Calculated properties

At the one-shot HSE06 on r2SCAN+rVV10 orbitals and geometries level, an unsupported (010) nanosheet comprising 6 cationic layers of orthorhombic Pca21-Hf₀.₅Zr₀.₅O₂ (polar axis c, Hf and Zr in alternate planes, with 2 × (O replaced by 2 F) on each face per 27 Å² cell) (remark: not checked against measurements; the bare film is only metastable; it may have no barrier to the lower form; only metastable) shows a surface reaction energy for HF on the bare film, per O swapped for 2 F with H₂O eliminated (negative if downhill) of -2.401 eV and an ionization energy shift with respect to the bare film (referenced to the bulk band edge, average of both faces) of 0.04 eV.
According to RPBE on rescaled rev-vdW-DF2 geometries, interstitial H in the subsurface of Si-terminated ZrSi₂(021) (axes c < a < b, 1.6 H atoms/nm², most stable site up to 2.58 Å deep) (remark: the same calculation in rev-vdW-DF2 missed its lab check on pure metals) has a dissociative absorption energy of gaseous H₂ per H atom (negative for exothermic uptake) of 0.52 eV and an energy relative to the H adatom of 0.89 eV.
According to PBEsol on r2SCAN geometries, diffusion of interstitial Sb in Ta₂AlC (#194) (remark: not checked against measurements) has an in-plane migration barrier, (001) plane of 1.20 eV, an upper-bound activation energy for migration in three dimensions of 8.79 eV and a solution energy at the highest saddle point, relative to bulk Sb of 4.12 eV.
At the HSE06 level, Ga on the Al site paired with an O monovacancy in theta-aluminum oxide (in its lowest form at each charge) (remark: the supercell may bias an open shell's anisotropy; not checked against measurements) shows a defect level E(0/-1) − E_v, hydrostatic strain with ΔV/V₀ = -1.5% of 6.389 eV, a defect level E(0/-1) − E_v, hydrostatic strain with ΔV/V₀ = +1.5% of 6.281 eV, a thermodynamic transition level ε(0/-1) relative to the valence band maximum under -2% biaxial strain in the (001) plane of 6.404 eV, a (0/-1) charge transition level above the VBM at -1% strain under uniaxial stress along [100] of 6.324 eV and a (0/-1) charge transition level above the VBM at +1% strain under uniaxial stress along [100] of 6.349 eV.
According to LAK on r2SCAN geometries, a Ga atom (bonded to 5 O; 3.53 Å from the defect) at an O vacancy (charge 0; the missing O was bonded to 1 In and 2 Ga; nearest metals In at 1.8 Å, Ga at 1.8 Å, Ga at 3.0 Å, Ga at 3.1 Å and Ga at 3.5 Å) in amorphous In-Ga-O with In:Ga = 1:5 (remark: such values missed their lab check; a learned potential made the glass) has a ⁷¹Ga C_Q of 10.2 MHz.
According to HSE06 (partly with r2SCAN force constants) + T-matrix and Boltzmann transport, Y on the Ga site in indium gallium zinc oxide (#160) (ordered model, neutral, 1e20 defects/cm³) (remark: the same calculation in r2SCAN missed its lab check; the real, disordered material conducts heat much less well) has an average inverse phonon lifetime due to defects at 1.5 THz of 0.53 ns⁻¹ and an average inverse phonon lifetime due to defects at 2 THz of 3.6 ns⁻¹.
At the r2SCAN+rVV10 level, the reaction As-Se + HCl → As-Cl + H-Se of one molecule with one As-Se bond in amorphous phase of As₂Se₃ (at one 2.4 Å bond picked as typical, with the attacked As bonded to 3 Se, and the leaving Se to 1 Se and 1 As at an angle of 97° to the bond, with the molecule beside it, before it reacts) (remark: a learned potential made the glass) shows a Bader effective charge of the As being attacked of 0.50 e, an atoms-in-molecules (AIM) net charge of the leaving selenium of -0.17 e, a Bader charge q of the Cl from the incoming molecule of -0.44 e and a transferred-H Bader charge of 0.33 e.
At the r2SCAN level, an O atom (bonded to 1 In and 2 Ga; 3.06 Å from the defect) at an O vacancy holding two H (charge +2; as one H on metal and a hydroxyl; the missing O was bonded to 2 Ga and 1 Zn; nearest metals Ga at 1.6 Å, Zn at 2.7 Å, Ga at 2.8 Å, Ga at 2.8 Å and Ga at 3.1 Å) in amorphous In-Ga-Zn oxide (In:Ga:Zn = 1:2:1) (remark: not checked against measurements; a learned potential made the glass; without the cell's charged background, about 0.2 eV higher per unit of positive charge; with the core hole its sign may differ) shows an O 1s binding energy shift in the initial-state approximation, relative to the O mean in the pristine film of 0.01 eV and an initial-state contribution to the O 1s binding energy shift, referenced to the same atom with no defect present of 0.24 eV.
According to r2SCAN, B on the Si site paired with an O interstitial in zincblende SiGe (an ordered alloy, charge -1, C1 but nearly Cs symmetry, local vibrational mode: the 2nd highest of 6, mainly a stretch of Ge-B) (remark: the structure may be metastable in r2SCAN) has a ν_harm of 596 cm^-1, a harmonic mode frequency ω (64-site supercell, Brillouin zone sampled at one point) of 604 cm^-1 and a harmonic local-mode frequency with boron-10 substituted for the defect's boron-11 atom of 622 cm^-1.
According to binary-encounter-Bethe (BEB) theory on Hartree-Fock orbitals with an ωB97M-V threshold, gaseous Mg(NH2)(OtBu) (name: amido(tert-butoxo)magnesium) (remark: this method missed its lab check) has a maximum of the total ionization cross section σ_ion(E) for electron collisions of 17.4 Å².
According to BEEF-vdW on rev-vdW-DF2 geometries, an ordered monolayer of the amine C10H6F17N (R-NH2 → RNH2*, R = 1H,1H,2H,2H-perfluorodecyl) on clean hexagonal La₂O₃(0001) (remark: not checked against measurements; a small difference, which magnifies errors) has a ΔE per added molecule (2.49 → 2.99 molecules/nm², ΔE < 0 favorable) of -2.1 eV and a ΔE per added molecule (2.99 → 3.74 molecules/nm², ΔE < 0 favorable) of -1.2 eV.
According to r2SCAN+rVV10 on rev-vdW-DF2 geometries, an ordered monolayer of the amine C8H19N (R-NH2 → RNH2*, R = octyl) on bare CoSi2(111), ending in a Si-Co-Si trilayer (5.47 molecules per nm², 2 per cell) (remark: not checked against measurements) has a bare-substrate work function of 5.34 eV.
At the RPBE at r2SCAN's lattice level, a vacancy of Ga next to interstitial H in zinc-blende GaAs (F-43m) (charge -2, C3v symmetry, local vibrational mode: the 2nd highest of 2, a bend or wag of H across its bond to As, 2-fold degenerate) shows a harmonic mode frequency ω (64-site supercell, Brillouin zone sampled at one point) of 514 cm^-1.
According to DD-PBE0 on HSE06 geometries, Y on Hf's site next to Zr on Hf's site in monoclinic HfO2 (P21/c) (charge +1, spin 1, about C1 symmetry, nucleus: Hf with 7 O at 2.06 to 2.18 Å, 2.17 Å from the atom with the most spin) (remark: the isotropic part lacks core polarization) has an isotropic hyperfine coupling constant of ¹⁷⁷Hf of -8.65 MHz and a dipolar ¹⁷⁷Hf hyperfine coupling constant T (A∥ = a_iso + 2T) of -0.32 MHz.
At the r2SCAN+rVV10 level, F on Sb's site in free-standing monolayer antimonene (buckled honeycomb) (remark: the carrier is lower when delocalised; the same atoms are lower as another defect; such values missed their lab check) shows a (0/+1) donor level above the valence band of -0.50 eV, a (0/+1) donor level below the conduction band of 2.00 eV and a vacuum-aligned ε(+1/0) of -5.57 eV.
At the PBEsol ΔSCF on r2SCAN geometries level, C on the O site paired with Cl on the O site in monoclinic zirconium dioxide (#14) (charge +3, on the O site with 3 Zr at 2.05 to 2.16 Å, atom: C with 2 O at 1.44 to 1.53 Å and 5 Zr at 2.44 to 2.83 Å, part of the defect) (remark: such values missed their lab check; less sure, as charge may have moved towards the hole) shows a C 1s XPS chemical shift vs. interstitial C (q = +4) of -5.42 eV.
At the HSE06 ΔSCF on r2SCAN geometries level, F on the O site paired with a Si monovacancy in zircon (ZrSiO₄) (charge -3, atom: O with 2 Zr at 1.93 to 1.99 Å, 1.8 Å from the defect) (remark: such values missed their lab check) shows an O 1s XPS chemical shift relative to the defect-free host of -2.92 eV.
According to ωB97M-V/SMD//B3LYP-D4, HF attack on a Si(GeH₃)(SiH₃)(OH)-GeH₃ cluster representing SiGe with Si–Ge bond rupture in aqueous medium (3 further explicit waters, etchant at 1 mol/L, an alternative to the lowest path found, associative path) (remark: this method missed its lab check; rough, as a constrained structure stands in for a saddle; ωB97M-V's barriers for Ge and SiGe are far above those from measured etch rates) has a ΔG‡ at 25 °C (maximum rise in G from the reactants or any prior minimum) of 75.0 kJ/mol.
According to PBEsol on HSE06 geometries, Tc on Si's site in α-quartz SiO2 (P3221) (charge -1, spin 2, about C2 symmetry, nucleus: Tc with 4 O at 1.93 to 1.97 Å, part of the defect and with the most spin) (remark: not checked against measurements) has a ⁹⁹Tc quadrupole coupling χ = eQV_zz/h of -52.8 MHz.
According to RPBE on r2SCAN geometries, diffusion of interstitial Sn in TiTaN₂ (#141) (an ordered alloy) (remark: not checked against measurements) has an E_m along [100] of 1.39 eV, an activation energy for migration in three dimensions of 1.58 eV, a solution energy at the highest saddle point, relative to bulk Sn of 13.77 eV, an E_int − E_min, with E_int for the true interstitial and E_min for the lowest-energy form, on a host site of 0.20 eV and a migration barrier for purely interstitial diffusion, without occupying a host lattice site of 1.98 eV.
According to r2SCAN, the Ar–vacancy complex in ruthenium metal (#194) (Ar next to 12 Ru) has a d_min(Ar-Ru) of 2.73 Å and an off-centre distance of argon from the closest ideal ruthenium site (vacated) of 0.00 Å.
According to PBEsol + spin-orbit coupling + Landauer transport, W at the Σ3 (112)[1-10] symmetric tilt grain boundary in fcc Ir (substituting for Ir, 1.38 solute atoms per nm²) (remark: the same calculation in r2SCAN missed its lab check on pure metals' clean boundaries; the solute hardly binds there; the solute's site lies off the boundary plane; may not be converged) has an impurity-induced excess boundary resistance (resistance × area) of 0.062 fΩ m², a specific resistance of 0.664 fΩ m², an average probability of electron reflection of 55.8 % and a Landauer G/A of 0.8403 ×10¹⁵ S/m².
According to r2SCAN on HSE06 geometries, Ca on the Y site paired with Si on the Y site in cubic yttria (#206) (charge -1, spin 1/2, on the Y site with 6 O at a mean 2.28 Å and the Y site with 6 O at a mean 2.28 Å, about C1 symmetry, nucleus: Y with 6 O at 2.20 to 2.66 Å, with the most spin) (remark: hardly checked against measurements for such a metal; this charge is never the stable one; the orbital term is left out, and may be large; the isotropic part lacks core polarization) has an isotropic hyperfine constant a of yttrium-89 of -79.1 MHz and an anisotropic ⁸⁹Y hyperfine parameter b (A∥ = a + 2b) of -4.39 MHz.
At the optB88-vdW//rev-vdW-DF2 level, the reaction Ni(CH2CHCH2)(Cp)* → Ni(cyclo[CCHCHCHCH])(CH2CHCH2)* + H* on Al/Ni-terminated NiAl(110) precovered with 0.6 Ni(Cp) per nm² (1.64 nm² cell) (remark: the same calculation in rev-vdW-DF2 missed its lab check on clean surfaces' barriers; an adsorbate's ring lies on the surface, and has nearly left its metal; DFT didn't follow the whole path) shows a reverse barrier referenced to the products adsorbed separately of 1.31 eV.
At the r2SCAN+rVV10 level, antipolar orthorhombic (Pbca) Hf0.5Zr0.5O2 with N on 1.56% of the anion sites and F on 1.56% of the anion sites (stress-free, one quasi-random Hf16Zr16O62NF cell) (remark: not checked against measurements) shows a shortest cell edge in the pseudocubic setting of 5.018 Å, an intermediate axis length of the pseudocubic unit cell of 5.075 Å and a longest pseudocubic lattice parameter of 5.240 Å.
At the HISS level, substitutional nitrogen (N_O) with additional hydrogen near the a-Al₂O₃/a-In₃GaZn₂O₈ heterointerface (6.9 Å into the amorphous In3GaZn2O8 from interface 1) (remark: one site in one model; includes a wider rearrangement of the stack; not checked against measurements) shows an energy required to remove the H atom to a free neutral atom at fixed defect charge +3 of 3.31 eV and an energy required to remove the H atom to a free neutral atom at fixed defect charge +1 of 3.77 eV.
At the PBE0-D3(BJ)/SMD//B3LYP-D4 level, HF attack on a Hf(OH)₃-OHf(OH)₃ cluster representing HfO₂ with Hf–O bond rupture in aqueous medium (3 further explicit waters, etchant at 1 mol/L, an alternative to the lowest path found, a path on which the metal first binds the new group) (remark: this method missed its lab check; the metal has fewer neighbors than in many solids, so may react far more easily than its film; the metal may hold too few waters; ωB97M-V's barriers on metals are below measured ones; forms with a further bridge, which can be much lower, were left out) shows a ΔG‡ at 25 °C (maximum rise in G from the reactants or any prior minimum) of 49.6 kJ/mol.
At the PBEsol level, Cl atom adsorption on the (111) surface of rhodium metal (#225) (unreconstructed, with the B step (close-packed, with a triangular microfacet), on the vicinal (332) surface with terraces 12.3 Å wide, one Cl per 8.0 Å of step, with Cl in the terrace's middle, in an fcc hollow, bonded to 3 Rh of the terrace) shows a vertical distance above the unrelaxed terrace plane of 1.77 Å and a d_min(Cl-Rh) of 2.39 Å.
According to r2SCAN, a Zn atom (bonded to 4 O at 1.89 to 2.16 Å) in amorphous In-Zn oxide (In:Zn = 2:1) (defect-free, quenched sample 6) (remark: such values missed their lab check; a learned potential made the glass) has a zinc-67 quadrupolar coupling C_Q of 23.7 MHz and an EFG tensor asymmetry of 0.27.
At the transition-state theory on HSE06-D3(BJ) on r2SCAN+rVV10 geometries level, one Ar atom on free-standing monolayer 1H-MoS2 with a vacancy of one Mo and three of its S neighbours (cut from the upper face) (remark: not checked against measurements; the defect has reconstructed, with an atom moved to another site; rough, by a factor of ten or more; no tunnelling) shows a log10(k/s⁻¹) for crossing the permeation barrier, per pore, from the gas at 1 bar and 25 °C of -58.2 and a log10(k/s⁻¹) for crossing the permeation barrier, per pore, from the gas at 1 bar and 400 °C of -22.4.
At the HSE06 (relaxed in HSE06) level, interstitial F in amorphous In-Ga-O with an In/Ga atomic ratio of 3/1 (at a site where it rests at charge -1 as a fluoride ion, with F bonded to Ga at 1.98 Å, In at 2.24 Å, Fermi level at the conduction band minimum, against ½F2) (remark: a learned potential made the glass; not checked against measurements; one site in one model; includes a lasting rearrangement of the glass) shows a ΔE_f (charge -1) of -2.63 eV.
At the rev-vdW-DF2 level, S_ad on the (100) face of Mo (1.3 S atoms/nm², most stable site) shows a vibrational wavenumber of S in the frozen host (lowest of its three modes) of 228 cm^-1, a middle of the three vibrational frequencies of S (host atoms fixed) of 229 cm^-1 and a S local vibrational mode (LVM) frequency, highest of three, host frozen of 241 cm^-1.